Computed values

SrGa4Sn4 [P42/nmc] by r2SCAN meta-GGA => E_form -0.1 eV per atom
monoclinic digallium triselenide by r2SCAN meta-GGA => Pugh ratio (K/G) 1.49, speed of longitudinal sound waves 3.64 km/s, transverse wave speed c_T 2.16 km/s, average acoustic velocity 2.40 km/s, Θ_D 243 K, amorphous limit of the lattice thermal conductivity 0.52 W/(m K)
Fe3Ni4Al [I4/mmm] by r2SCAN meta-GGA => reflectance at a wavelength of 450 nm 61 %, reflectance at a wavelength of 550 nm 60 %, reflectance at a wavelength of 633 nm 58 %, reflectance at a wavelength of 650 nm 57 %
MnPd3 [Fm-3m] by r2SCAN meta-GGA => magnetic moment 0.0 μB per atom
Sc4Ag3 [I4/mmm] by r2SCAN meta-GGA => imaginary part of the dielectric constant due to interband transitions at 0.5 eV 36, imaginary part of the dielectric constant due to interband transitions at 0.75 eV 23, imaginary part of the dielectric constant due to interband transitions at 1 eV 24, imaginary part of the dielectric constant due to interband transitions at 1.25 eV 25, imaginary part of the dielectric constant due to interband transitions at 1.5 eV 18, imaginary part of the dielectric constant due to interband transitions at 2 eV 14
BaNiPdAs2 [I-4m2] by r2SCAN meta-GGA => reflectance at a wavelength of 450 nm 33 %, reflectance at a wavelength of 550 nm 27 %, reflectance at a wavelength of 633 nm 37 %, reflectance at a wavelength of 650 nm 41 %
TiWMoMn [F-43m] by r2SCAN meta-GGA => reflectance at a wavelength of 450 nm 59 %, reflectance at a wavelength of 550 nm 57 %, reflectance at a wavelength of 633 nm 57 %, reflectance at a wavelength of 650 nm 57 %
SrIn2PaCl8 [Pmmm] by HSE06 hybrid DFT => calculated min. direct gap 2.66 eV
NiAs-type zirconium monotelluride by r2SCAN meta-GGA => unscreened intraband plasma energy 2.79 eV, smallest principal Drude plasma energy ħω_p 2.74 eV, position of the lowest plasmon resonance 17.87 eV, α_s (opaque sample) 46 %, visible light transmittance of a 10 nm film 28 %, width of the hyperbolic region 0.00 eV
C20H12Ag2O4 [C2/c] by r2SCAN+rVV10 => Ag 4d orbital occupancy per atom 9.8, centroid of the occupied Ag 4d PDOS (E_VBM = 0) -2.25 eV, H 1s orbital occupancy per atom 0.7, centroid of the occupied H 1s PDOS (E_VBM = 0) -6.19 eV, C 2p orbital occupancy per atom 2.7, centroid of the occupied C 2p PDOS (E_VBM = 0) -5.15 eV
K3MnCl5 [I4/mcm] by HSE06 hybrid DFT => magnitude of the largest Mn magnetic moment within atomic spheres 4.30 Bohr magnetons
BaSrAg2Te2F2 [P4mm] by r2SCAN meta-GGA => Pugh ratio (K/G) 2.43, speed of longitudinal sound waves 3.44 km/s, transverse wave speed c_T 1.77 km/s, average acoustic velocity 1.98 km/s, Θ_D 205 K, amorphous limit of the lattice thermal conductivity 0.47 W/(m K)
monoclinic barium bismuth oxide [C2/m] by r2SCAN shifted to the HSE06 gap => principal index of refraction at λ = 589 nm with vibration direction 10° from c 1.80, refractive index n along [010] at λ = 589 nm 1.98, refractive index at 589 nm in a direction 25° from the a axis 1.87
Cs4NaAu3 [Pmm2] by r2SCAN meta-GGA => shortest Na–Au bond length 2.97 angstrom, shortest Au–Au bond length 2.99 angstrom, shortest Cs–Au bond length 3.55 angstrom
C12H12Ho2N2O16 [P-1] by HSE06 hybrid DFT (remark: 4f levels left out) => calculated min. direct gap 4.87 eV
La7Zn3N2 [Cmmm] by r2SCAN meta-GGA => N-site V_zz -0.68 ×10²¹ V/m², N quadrupolar asymmetry parameter η_Q 0.56, absolute value of the nuclear quadrupole coupling constant of nitrogen 0.335 MHz, frequency of the uppermost N NQR line 0.298 MHz